clean Ir(111), ordered monolayer of the amine C8H19N (R-NH2 → RNH2*, R = octyl), molecular coverage 3.93 nm⁻², 1 per periodic cell | optB88-vdW on rev-vdW-DF2 geometries (remark: not checked against measurements; a thicker slab probably binds a little more strongly) | per-molecule reaction energy ΔE_r (from the uncoated surface and gaseous reactant, ΔE_r < 0 favorable): -2.02 eV
bare AlN(10-10), ordered monolayer of the sulfonic acid C8H18O3S (R-SO3H → RSO3* + H*, R = octyl, H* on a surface anion), 4.32 molecules per nm², 2 per cell | rev-vdW-DF2 (remark: not checked against measurements) | per-molecule reaction energy ΔE_r (from the uncoated surface and gaseous reactant, ΔE_r < 0 favorable): -4.90 eV | area-normalised energy of reaction between the uncoated substrate and the vapour (negative when exothermic): -21.2 eV/nm²
bare wurtzite ZnO(10-10), ordered monolayer of the amine C12H27N (R-NH2 → RNH2*, R = dodecyl), 4.47 molecules per nm², 3 per cell | rev-vdW-DF2 (remark: not checked against measurements) | per-molecule reaction energy ΔE_r (from the uncoated surface and gaseous reactant, ΔE_r < 0 favorable): -2.18 eV | area-normalised energy of reaction between the uncoated substrate and the vapour (negative when exothermic): -9.8 eV/nm²
hydroxylated rutile SnO2(110), with 4.7 terminal OH and 4.7 bridging OH per nm², ordered monolayer of the silanetriol C10H7F17O3Si (O-H* + R-Si(OH)3 → O-Si(OH)2R* + H2O, R = 1H,1H,2H,2H-perfluorodecyl), molecular coverage 2.33 nm⁻², 1 per periodic cell | BEEF-vdW on rev-vdW-DF2 geometries (remark: not checked against measurements; sensitive to the slab's thickness; the silanes aren't cross-linked) | per-molecule reaction energy ΔE_r (from the uncoated surface and gaseous reactant, ΔE_r < 0 favorable): -1.04 eV
clean Pd(111), ordered monolayer of the carboxylic acid C5H10O2 (R-COOH → RCOO* + ½ H2, R = butyl), molecular coverage 5.09 nm⁻², 1 per periodic cell | optB88-vdW on rev-vdW-DF2 geometries (remark: not checked against measurements; r2SCAN+rVV10's magnetism here may be an artefact) | per-molecule reaction energy ΔE_r (from the uncoated surface and gaseous reactant, ΔE_r < 0 favorable): -0.77 eV
clean Ta(110), ordered monolayer of the phosphonic acid C6H7O3P (R-PO(OH)2 → RPO3* + H2, R = phenyl), molecular coverage 4.35 nm⁻², 2 per periodic cell | BEEF-vdW on rev-vdW-DF2 geometries (remark: not checked against measurements) | per-molecule reaction energy ΔE_r (from the uncoated surface and gaseous reactant, ΔE_r < 0 favorable): -3.86 eV | bare-substrate work function: 5.01 eV
bare tetragonal SrTiO3(001), SrO-ended, ordered monolayer of the amine C4H11N (R-NH2 → RNH2*, R = butyl), molecular coverage 4.95 nm⁻², 3 per periodic cell | BEEF-vdW on rev-vdW-DF2 geometries (remark: not checked against measurements) | per-molecule reaction energy ΔE_r (from the uncoated surface and gaseous reactant, ΔE_r < 0 favorable): -0.78 eV
bare β-Ga2O3(010), ordered monolayer of the thiol C8H18S (R-SH → RS* + H*, R = octyl, H* on a surface anion), 2.91 molecules per nm², 2 per cell | BEEF-vdW on rev-vdW-DF2 geometries (remark: not checked against measurements; the uncoated surface has a lower, rebuilt form) | per-molecule reaction energy ΔE_r (from the uncoated surface and gaseous reactant, ΔE_r < 0 favorable): -2.43 eV
uncoated rutile-phase GeO2(110), ordered monolayer of the amine C10H6F17N (R-NH2 → RNH2*, R = 1H,1H,2H,2H-perfluorodecyl), molecular coverage 2.8 nm⁻², 1 per periodic cell | optB88-vdW on rev-vdW-DF2 geometries (remark: not checked against measurements; sensitive to the slab's thickness) | per-molecule reaction energy ΔE_r (from the uncoated surface and gaseous reactant, ΔE_r < 0 favorable): -3.01 eV
diamond(111), with one H on each top C atom, ordered monolayer of the alkene C14H28 (C-H* + R-CH=CH2 → C-CH2CH2R*, R = dodecyl), 4.56 molecules per nm², 1 per cell | BEEF-vdW on rev-vdW-DF2 geometries (remark: not checked against measurements) | per-molecule reaction energy ΔE_r (from the uncoated surface and gaseous reactant, ΔE_r < 0 favorable): -0.69 eV
bare Mo2N(001) in its β phase, ordered monolayer of the phosphonic acid C18H39O3P (R-PO(OH)2 → RPO3H* + ½ H2, R = octadecyl), molecular coverage 3.69 nm⁻², 2 per periodic cell | BEEF-vdW on rev-vdW-DF2 geometries (remark: not checked against measurements; r2SCAN+rVV10's magnetism here may be an artefact; the uncoated surface has a lower, rebuilt form; protons moved, so the layer isn't quite the equation's product) | per-molecule reaction energy ΔE_r (from the uncoated surface and gaseous reactant, ΔE_r < 0 favorable): -3.88 eV
bare W(110), ordered monolayer of the carboxylic acid C7H6O2 (R-COOH → RCOO* + ½ H2, R = phenyl), 4.04 molecules per nm², 2 per cell | rev-vdW-DF2 (remark: not checked against measurements; a carboxylate has bent over, and binds through its carbon too; a ring has leant over, and binds through its carbons) | per-molecule reaction energy ΔE_r (from the uncoated surface and gaseous reactant, ΔE_r < 0 favorable): -2.56 eV | area-normalised energy of reaction between the uncoated substrate and the vapour (negative when exothermic): -10.3 eV/nm²
clean Al(111), ordered monolayer of the carboxylic acid C12H22O2 (R-COOH → RCOO* + ½ H2, R = undec-10-enyl), molecular coverage 4.15 nm⁻², 2 per periodic cell | rev-vdW-DF2 (remark: not checked against measurements; a thicker slab binds a little more weakly) | per-molecule reaction energy ΔE_r (from the uncoated surface and gaseous reactant, ΔE_r < 0 favorable): -2.61 eV | area-normalised energy of reaction between the uncoated substrate and the vapour (negative when exothermic): -10.8 eV/nm²
bare Pt(111), ordered monolayer of the thiol C11H25NS (R-SH → RS* + ½ H2, R = 11-aminoundecyl), 5 molecules per nm², 1 per cell | rev-vdW-DF2 (remark: not checked against measurements) | per-molecule reaction energy ΔE_r (from the uncoated surface and gaseous reactant, ΔE_r < 0 favorable): -2.37 eV | area-normalised energy of reaction between the uncoated substrate and the vapour (negative when exothermic): -11.8 eV/nm² | bare-substrate work function: 5.98 eV
bare monoclinic ZrO2(001) substrate, ordered monolayer of the thiol C10H5F17S (R-SH → RS* + H*, R = 1H,1H,2H,2H-perfluorodecyl, H* on a surface anion), molecular coverage 1.86 nm⁻², 1 per periodic cell | optB88-vdW on rev-vdW-DF2 geometries (remark: not checked against measurements; the surface may rebuild to a lower form) | per-molecule reaction energy ΔE_r (from the uncoated surface and gaseous reactant, ΔE_r < 0 favorable): -2.72 eV
clean Rh(111), ordered monolayer of the amine C6H7N (R-NH2 → RNH2*, R = phenyl), molecular coverage 3.22 nm⁻², 1 per periodic cell | optB88-vdW on rev-vdW-DF2 geometries (remark: not checked against measurements) | per-molecule reaction energy ΔE_r (from the uncoated surface and gaseous reactant, ΔE_r < 0 favorable): -1.44 eV
bare Re(0001), ordered monolayer of the phosphonic acid C8H19O3P (R-PO(OH)2 → RPO3H* + ½ H2, R = octyl), 3.81 molecules per nm², 1 per cell | optB88-vdW on rev-vdW-DF2 geometries (remark: not checked against measurements) | per-molecule reaction energy ΔE_r (from the uncoated surface and gaseous reactant, ΔE_r < 0 favorable): -3.15 eV
pristine (110) face of RuAl, ordered monolayer of the phosphonic acid C12H27O3P (R-PO(OH)2 → RPO3H* + ½ H2, R = dodecyl), molecular coverage 3.99 nm⁻², 1 per periodic cell | optB88-vdW on rev-vdW-DF2 geometries (remark: not checked against measurements; r2SCAN+rVV10's magnetism here may be an artefact) | per-molecule reaction energy ΔE_r (from the uncoated surface and gaseous reactant, ΔE_r < 0 favorable): -3.39 eV
pristine (100) face of TiN, ordered monolayer of the alcohol C8H18O (R-OH → RO* + ½ H2, R = octyl), molecular coverage 4.48 nm⁻², 2 per periodic cell | rev-vdW-DF2 (remark: not checked against measurements) | per-molecule reaction energy ΔE_r (from the uncoated surface and gaseous reactant, ΔE_r < 0 favorable): -1.87 eV | area-normalised energy of reaction between the uncoated substrate and the vapour (negative when exothermic): -8.4 eV/nm² | bare-substrate work function: 3.19 eV
bare anatase TiO2(101) slab, ordered monolayer of the carboxylic acid C8H8O2 (R-COOH → RCOO* + H*, R = benzyl, H* on a surface anion), molecular coverage 2.58 nm⁻², 1 per periodic cell | r2SCAN+rVV10 on rev-vdW-DF2 geometries (remark: not checked against measurements) | per-molecule reaction energy ΔE_r (from the uncoated surface and gaseous reactant, ΔE_r < 0 favorable): -1.99 eV
clean Ni(111), ordered monolayer of the phosphonic acid C7H9O3P (R-PO(OH)2 → RPO3H* + ½ H2, R = benzyl), molecular coverage 4.81 nm⁻², 2 per periodic cell | rev-vdW-DF2 (remark: not checked against measurements) | per-molecule reaction energy ΔE_r (from the uncoated surface and gaseous reactant, ΔE_r < 0 favorable): -1.74 eV | area-normalised energy of reaction between the uncoated substrate and the vapour (negative when exothermic): -8.3 eV/nm² | bare-substrate work function: 5.37 eV
pristine (0001) surface of hexagonal La2O3, ordered monolayer of the carboxylic acid C5H10O2 (R-COOH → RCOO* + H*, R = butyl, H* on a surface anion), molecular coverage 4.99 nm⁻², 2 per periodic cell | BEEF-vdW on rev-vdW-DF2 geometries (remark: not checked against measurements; includes a rearrangement of the surface) | per-molecule reaction energy ΔE_r (from the uncoated surface and gaseous reactant, ΔE_r < 0 favorable): -1.53 eV
clean Nb(110), ordered monolayer of the amine C8H19N (R-NH2 → RNH2*, R = octyl), molecular coverage 5.21 nm⁻², 2 per periodic cell | rev-vdW-DF2 (remark: not checked against measurements) | per-molecule reaction energy ΔE_r (from the uncoated surface and gaseous reactant, ΔE_r < 0 favorable): -1.43 eV | area-normalised energy of reaction between the uncoated substrate and the vapour (negative when exothermic): -7.5 eV/nm² | bare-substrate work function: 4.69 eV
clean Co(0001), ordered monolayer of the thiol C6H5F9S (R-SH → RS* + ½ H2, R = 1H,1H,2H,2H-perfluorohexyl), molecular coverage 3.81 nm⁻², 2 per periodic cell | optB88-vdW on rev-vdW-DF2 geometries (remark: not checked against measurements) | per-molecule reaction energy ΔE_r (from the uncoated surface and gaseous reactant, ΔE_r < 0 favorable): -2.35 eV
bare Ru(0001), ordered monolayer of the carboxylic acid C7H5F9O2 (R-COOH → RCOO* + ½ H2, R = 1H,1H,2H,2H-perfluorohexyl), 3.17 molecules per nm², 2 per cell | BEEF-vdW on rev-vdW-DF2 geometries (remark: not checked against measurements) | per-molecule reaction energy ΔE_r (from the uncoated surface and gaseous reactant, ΔE_r < 0 favorable): -1.46 eV | bare-substrate work function: 5.23 eV
bare (1-102) surface of α-Al2O3, ordered monolayer of the sulfonic acid C6H6O3S (R-SO3H → RSO3* + H*, R = phenyl, H* on a surface anion), molecular coverage 4.11 nm⁻², 2 per periodic cell | optB88-vdW on rev-vdW-DF2 geometries (remark: not checked against measurements) | per-molecule reaction energy ΔE_r (from the uncoated surface and gaseous reactant, ΔE_r < 0 favorable): -3.94 eV
bare Cu(111), ordered monolayer of the carboxylic acid C8H8O2 (R-COOH → RCOO* + ½ H2, R = benzyl), 3.64 molecules per nm², 1 per cell | r2SCAN+rVV10 on rev-vdW-DF2 geometries (remark: not checked against measurements) | per-molecule reaction energy ΔE_r (from the uncoated surface and gaseous reactant, ΔE_r < 0 favorable): -1.24 eV | bare-substrate work function: 4.95 eV
pristine (110) face of RuO2, ordered monolayer of the sulfonic acid C12H26O3S (R-SO3H → RSO3* + H*, R = dodecyl, H* on a surface anion), molecular coverage 2.55 nm⁻², 1 per periodic cell | r2SCAN+rVV10 on rev-vdW-DF2 geometries (remark: not checked against measurements; r2SCAN+rVV10's magnetism here may be an artefact; without spin, though the layer may be magnetic) | per-molecule reaction energy ΔE_r (from the uncoated surface and gaseous reactant, ΔE_r < 0 favorable): -4.29 eV
clean Ti(0001), ordered monolayer of the amine C10H6F17N (R-NH2 → RNH2*, R = 1H,1H,2H,2H-perfluorodecyl), molecular coverage 2.25 nm⁻², 1 per periodic cell | r2SCAN+rVV10 on rev-vdW-DF2 geometries (remark: not checked against measurements; r2SCAN+rVV10's magnetism here may be an artefact; without spin, though the layer may be magnetic) | per-molecule reaction energy ΔE_r (from the uncoated surface and gaseous reactant, ΔE_r < 0 favorable): -2.10 eV
pristine (100) face of MgO, ordered monolayer of the amine C12H27N (R-NH2 → RNH2*, R = dodecyl), molecular coverage 3.79 nm⁻², 1 per periodic cell | rev-vdW-DF2 (remark: not checked against measurements) | per-molecule reaction energy ΔE_r (from the uncoated surface and gaseous reactant, ΔE_r < 0 favorable): -1.56 eV | area-normalised energy of reaction between the uncoated substrate and the vapour (negative when exothermic): -5.9 eV/nm²
pristine (110) face of NiAl, ordered monolayer of the thiol C7H8S (R-SH → RS* + ½ H2, R = benzyl), molecular coverage 3.46 nm⁻², 2 per periodic cell | r2SCAN+rVV10 on rev-vdW-DF2 geometries (remark: not checked against measurements) | per-molecule reaction energy ΔE_r (from the uncoated surface and gaseous reactant, ΔE_r < 0 favorable): -1.63 eV | bare-substrate work function: 4.86 eV
(0001) face of 4H-SiC fully covered with OH, one on each surface Si atom, ordered monolayer of the silanetriol C6H8O3Si (O-H* + R-Si(OH)3 → O-Si(OH)2R* + H2O, R = phenyl), molecular coverage 3.49 nm⁻², 2 per periodic cell | BEEF-vdW on rev-vdW-DF2 geometries (remark: not checked against measurements; on the hexagonally stacked one of this polytype's two terraces; the silanes aren't cross-linked) | per-molecule reaction energy ΔE_r (from the uncoated surface and gaseous reactant, ΔE_r < 0 favorable): -0.02 eV